DFT results

## Zr2SiN4 [I-42d, No. 122]
PBE results
density: 4.938 g/cm³
mean distance to the nearest neighbour: 1.848 Å
lattice constant a: 7.311 Å
lattice constant c: 6.708 Å
mean distance from the Zr site to its 4 nearest neighbours: 2.134 Å